DFT results

Within the study of doping limits (r²SCAN+rVV10, against HSE06's band edges), Mo5O2S8 [Cmcm] is found to have an E_C − E_F at the n-type doping limit of -0.94 eV.
Bi₂OS₂ [P4/nmm, no. 129] was studied in the study of doping limits (r²SCAN+rVV10, against HSE06's band edges), where its E_C − E_F at the n-type doping limit equals -0.06 eV and its p-type pinning level E_pin − E_VBM equals 0.48 eV.
BaSrCuH4F [Ama2] was studied in the study of doping limits (r²SCAN+rVV10, against HSE06's band edges), where its E_C − E_F at the n-type doping limit equals 1.11 eV.
Within the study of doping limits (r²SCAN, against HSE06's band edges), TiTlKO₃ [Pbcm, no. 57] is found to have an E_C − E_F at the n-type doping limit of 1.36 eV.
Within the study of doping limits (r²SCAN, against HSE06's band edges), LiSiAsTe [Pca2₁, no. 29] is found to have an E_C − E_F at the n-type doping limit of 0.88 eV.
Within the study of doping limits (r²SCAN, against HSE06's band edges), cubic ZnS is found to have an E_C − E_F at the n-type doping limit of 0.12 eV and a p-type pinning level E_pin − E_VBM of -0.36 eV.
Within the study of doping limits (r²SCAN, against HSE06's band edges), CaS [P6₃/mmc, no. 194] is found to have an E_C − E_F at the n-type doping limit of -1.16 eV.
Within the study of doping limits (r²SCAN, against HSE06's band edges), VBi₂₅O₄₀ [C2, no. 5] is found to have an E_C − E_F at the n-type doping limit of 0.73 eV and a p-type pinning level E_pin − E_VBM of 1.37 eV.